Simulation summary

compound	symmetry	functional	lowest Γ-point phonon frequency excluding acoustic modes (imaginary reported as negative) [cm⁻¹]
tetragonal MgY2Au	P4/mmm	HSE	72.88